Computed values

According to r2SCAN+rVV10, a 2D sheet of H2FeO2 (ε_biax = -1% in plane) has a largest on-site spin moment of 3.678 μB.